We ran r2SCAN on Heusler Cu2TiIn in Fm-3m, cubic and found that its net spin moment is 0.00 μ_B/atom.

We ran r²SCAN+U+rVV10 on CoH6C4O6 in P2_1/c, monoclinic and found that its net spin moment is 0.00 μ_B/atom.

When Li4Fe3AlO8 in P-4m2 is calculated with HSE06, the net spin moment is 0.00 μ_B/atom.

When CrTcOF5·4H2O in P2_1, monoclinic is calculated with r²SCAN+U+rVV10, the net spin moment is 0.00 μ_B/atom.